Simulation summary

We ran r²SCAN+rVV10 on Fm-3m ScAs (100) grown on P3121 Te (10-10) and found that its shortest distance across is 2.79 Å and its interface dipole is -0.50 eV.

When P63/mmc Ti2InN (0001) grown on Pnma SrCO3 (001) is calculated with r²SCAN+rVV10, the shortest distance across is 2.18 Å and the interface dipole is 4.34 eV.

When P6/mmm VB2 (10-12) grown on I-42d CuInTe2 (110) is calculated with r²SCAN+rVV10, the shortest distance across is 2.05 Å and the interface dipole is -0.46 eV.

When Cmcm YGe (001) grown on R3m MoS2 (0001) is calculated with r²SCAN+rVV10, the shortest distance across is 2.82 Å and the interface dipole is -1.45 eV.

We ran r²SCAN+rVV10 on R-3m RbLaS2 (10-14) grown on P4mm PbTiO3 (210) and found that its shortest distance across is 2.48 Å and its interface dipole is -0.31 eV.

We ran r²SCAN+rVV10 on Fm-3m Yb (111) grown on Fm-3m CaF2 (111) and found that its shortest distance across is 2.34 Å and its interface dipole is 1.33 eV.

When P-3m1 PtSe2 (0001) grown on P-4m2 InGaSb2 (100) [zincblende (110)] is calculated with r²SCAN+rVV10, the shortest distance across is 3.12 Å and the interface dipole is 0.39 eV.

When Imm2 Cu2SnTe3(010) on Fd-3m Lu2Sn2O7(110) is calculated with r²SCAN+rVV10, the shortest distance across is 1.86 Å and the interface dipole is 0.06 eV.

When Pmmn RuB2 (110) grown on R-3m RbHoO2 (10-11) is calculated with r²SCAN+rVV10, the shortest distance across is 3.09 Å and the interface dipole is 2.81 eV.

We ran r²SCAN+rVV10 on Fm-3m NdSe (100) grown on Fm-3m SrS (100) and found that its shortest distance across is 2.97 Å and its interface dipole is 0.66 eV.

When P6/mmm NbB2(10-11) on P63/mmc Al5C3N(0001) is calculated with r²SCAN+rVV10, the shortest distance across is 1.82 Å and the interface dipole is 1.47 eV.

We ran r²SCAN+rVV10 on P63/mmc Cr2AlC(0001) on P4/nmm NdSF(001) and found that its shortest distance across is 2.28 Å and its interface dipole is 0.04 eV.

When Cmcm YSi(001) on I-43d Sc4C3(110) is calculated with r²SCAN+rVV10, the shortest distance across is 2.01 Å.

We ran r²SCAN+rVV10 on P-3m1 PdTe2 (0001) grown on P-3m1 HfS2 (0001) and found that its shortest distance across is 3.41 Å and its interface dipole is -0.40 eV.

We ran r²SCAN+rVV10 on P63/mmc Hf2S (0001) grown on Fm-3m LiF (100) and found that its shortest distance across is 2.16 Å and its interface dipole is 2.21 eV.

When I41/amd Mo2N (001) grown on R-3m Ba3Nb2O8 (0001) is calculated with r²SCAN+rVV10, the shortest distance across is 2.16 Å.

We ran r²SCAN+rVV10 on Cmcm TiSi2 (001) grown on P6322 SrTa4O11 (11-22) and found that its shortest distance across is 1.68 Å and its interface dipole is 0.70 eV.

When Ia-3 Lu2O3 (110) grown on Fd-3m C (110) is calculated with r²SCAN+rVV10, the shortest distance across is 1.45 Å.

When I4/mmm TiAl3 (101) grown on Ia-3 La2O3 (110) is calculated with r²SCAN+rVV10, the shortest distance across is 1.76 Å and the interface dipole is 3.37 eV.

When Imm2 Cu2SnTe3 (010) grown on I-42d CuAlS2 (110) is calculated with r²SCAN+rVV10, the shortest distance across is 2.28 Å and the interface dipole is -0.81 eV.

When Pm-3m ZrRu(110) on Pm-3m CsHgF3(110) is calculated with r²SCAN+rVV10, the shortest distance across is 2.04 Å and the interface dipole is -0.83 eV.

When P4/mmm TiAlN2 (001) [rock salt (100)] grown on Ia-3d Y3Al5O12 (110) is calculated with r²SCAN+rVV10, the shortest distance across is 1.78 Å.

We ran r²SCAN+rVV10 on P4/mmm FePd (100) grown on F-43m BAs (110) and found that its shortest distance across is 1.98 Å and its interface dipole is -0.71 eV.

When Cmcm TiSi2 (010) grown on Cmc21 Si2N2O (110) is calculated with r²SCAN+rVV10, the shortest distance across is 1.96 Å and the interface dipole is -0.79 eV.

When P63/mmc Ta2AlC (0001) grown on P-4m2 Si3Ge (112) [diamond structure (110)] is calculated with r²SCAN+rVV10, the shortest distance across is 2.54 Å and the interface dipole is 0.34 eV.

We ran r²SCAN+rVV10 on R-3m Sr3V2O8 (0001) grown on Pn-3m SiC2N4 (111) and found that its shortest distance across is 1.78 Å.

We ran r²SCAN+rVV10 on P63/mcm Zr5Si3(10-10) on P-4m2 InGaP2(112) [zincblende (110)] and found that its shortest distance across is 2.60 Å and its interface dipole is -1.05 eV.

We ran r²SCAN+rVV10 on Fm-3m HfN(100) on P63mc AlN(10-10) and found that its shortest distance across is 2.29 Å and its interface dipole is -1.28 eV.

We ran r²SCAN+rVV10 on Pm-3m FeCo(110) on P4/nmm NaMgAs(101) and found that its shortest distance across is 2.49 Å and its interface dipole is 1.84 eV.

We ran r²SCAN+rVV10 on P6/mmm YSi2 (10-11) grown on P63cm YInO3 (11-20) and found that its shortest distance across is 1.71 Å and its interface dipole is 0.67 eV.

We ran r²SCAN+rVV10 on Pm-3m CoAl (110) grown on P63/mmc InGaO3 (11-20) and found that its shortest distance across is 1.82 Å and its interface dipole is 0.81 eV.

When P63/mmc Cr2AlC (0001) grown on P63mc AlN (11-20) is calculated with r²SCAN+rVV10, the shortest distance across is 2.01 Å and the interface dipole is 0.54 eV.